Calculations on rhombohedral GdHg$_{8}$Zn$_{7}$PSe$_{8}$S$_{7}$ in R3m with r2SCAN+rVV10 yield a ΔE$_{f}$ of -0.55 eV atom⁻¹.
With r2SCAN, we obtain for MgRu8Ga23 in Cm a ΔE$_{f}$ of -0.38 eV atom⁻¹.
Calculations on orthorhombic Rb$_{3}$Mo$_{10}$N$_{15}$ in Amm2 with r2SCAN yield a ΔE$_{f}$ of -0.52 eV atom⁻¹.
Calculations on rhombohedral LiMgAl$_{3}$Si$_{9}$O$_{24}$ in R3 with r2SCAN yield a ΔE$_{f}$ of -2.97 eV atom⁻¹.
Calculations on W7PoO24 in P1 with HSE06 yield a ΔE$_{f}$ of -1.87 eV atom⁻¹.
With HSE06, we obtain for trigonal Th$_{2}$(CN$_{2}$)N$_{2}$ in P$\bar{3}$m1 a ΔE$_{f}$ of -1.36 eV atom⁻¹.
With r2SCAN, we obtain for tetragonal La$_{3}$InAs$_{3}$ in P4/nmm a ΔE$_{f}$ of -1.56 eV atom⁻¹.
With r2SCAN, we obtain for GdBa$_{35}$Ge$_{15}$SiO$_{4}$ in Pm, monoclinic a ΔE$_{f}$ of -0.91 eV atom⁻¹.
With r2SCAN, we obtain for hexagonal LiAu$_{5}$ in P6/mmm a ΔE$_{f}$ of -0.15 eV atom⁻¹.
Calculations on double perovskite Ca$_{2}$FeTaO$_{6}$ with r2SCAN+U yield a ΔE$_{f}$ of -3.02 eV atom⁻¹.
Calculations on Hf5Pd25Te8 in I4/m with r2SCAN yield a ΔE$_{f}$ of -0.60 eV atom⁻¹.
Calculations on Rb2Zn3Mo6O16 in P-3m1 with r2SCAN yield a ΔE$_{f}$ of -2.00 eV atom⁻¹.
Calculations on Sc6Ni13Pt3Si7 in R3m with r2SCAN yield a ΔE$_{f}$ of -0.81 eV atom⁻¹.
With r2SCAN, we obtain for rhombohedral ordered ZnTe$_{0.5}$S$_{0.5}$ in R3m a ΔE$_{f}$ of -0.69 eV atom⁻¹.
With r2SCAN, we obtain for trigonal Hf$_{4}$Ta$_{2}$InPbB$_{8}$ in P3m1 a ΔE$_{f}$ of -0.77 eV atom⁻¹.
Calculations on ZrCoP in P-62m with r2SCAN yield a ΔE$_{f}$ of -1.05 eV atom⁻¹.